HSE06 hybrid DFT predicts that CoBa2O3 (Immm, orthorhombic) has a net spin moment of 0.17 μB per atom.
DFT-LDA predicts that Ti3V (Fm-3m, cubic) has a net spin moment of 0.00 μB per atom.
TM predicts that Cd4Mo (Im-3m, cubic) has a net spin moment of 0.44 μB per atom.
rVV10 predicts that NiFeLa2O6 (R-3, rhombohedral) has a net spin moment of 0.40 μB per atom.
vdW-DF predicts that stannite SnCoAg2S4 ((100) biaxial strain, ε = +0.8%) has a net spin moment of 0.00 μB per atom.
r²SCAN+rVV10 gives MoN2F4 (P-1, triclinic) (at 4 GPa) a net spin moment of 0.29 μB per atom.
WC predicts that Pb2FeO2F2 (I4/mmm) has a net spin moment of 0.49 μB per atom.
r²SCAN+rVV10 gives Pt5PdCo2 (I4/mmm, tetragonal) (-1.2% strain applied along the [001] axis) a net spin moment of 0.77 μB per atom.